Rh5NiS8 (rhodium nickel sulfide) [I-4m2, no. 119] by PBEsol+DMFT => largest lasting moment of a d shell in the paramagnet 0.239 μB, largest instantaneous moment of a d shell 1.320 μB
BaSrNi2O6 (barium strontium nickel oxide) [P-6m2, no. 187] by PBEsol (remark: doubtful: the cell and its end members may not have kept one structure) => energy of mixing from BaNiO3 and SrNiO3 in the P63/mmc structure 10.75 meV/atom
In5Ga3P4As4 [P3m1], Sn substituting for In (site 3 of 5), 1 in 15 by r2SCAN (remark: doubtful: the cell may not be fully relaxed) => change in volume per atom 0.398 %
GeO6Ti2 [C2/c, no. 15], gallium at the germanium position (Ga_Ge), 1 out of 4 by HSE06 => calculated widest gap near the Fermi level 4.788 eV, calculated gap between filled and empty levels 0.350 eV, net spin moment of the cell 1 μB, largest spin moment on one atom 0.290 μB
Y2Ta2C3 (yttrium tantalum carbide) [C2/m, no. 12], (001) face, 5.4-Å-thick slab by r2SCAN+D3(BJ) (remark: doubtful: it includes the strain energy of another functional's geometry) => surface energy 2.25 J/m²
SrMg2F6 [P-31m], (11-20) surface, 5.2 Å film by PBEsol => calculated smallest direct gap 6.323 eV
GeN8Si4Sn [Pm, no. 6] by HSE03 => calculated band gap 4.03 eV
La-Pt-Sn compound LaPt3Sn [P4mm, no. 99], neutral lanthanum self-interstitial (La_i), 30-site supercell, all Δμ = 0 relative to the elemental phases by mBEEF (remark: doubtful: it includes the strain energy of another functional's geometry) => formation energy -1.10 eV
Ti2Pt3Se10 [C2/m], sheet, 1 layer by HSE06+D3(BJ) => calculated band gap 0.80 eV
BaPdP (barium palladium phosphide) [P2_13, no. 198] by r2SCAN => lattice constant a 6.600 Å
Ba-Ga compound Ba3Ga2 [P4/mbm, no. 127], neutral hydrogen interstitial (H_i), 40-atom host supercell, Ba-rich regime by r2SCAN => formation energy -0.94 eV
Pt-Cu-Ni compound PtCu2Ni4 [P-1, no. 2] by r2SCAN => formation energy -0.01 eV per atom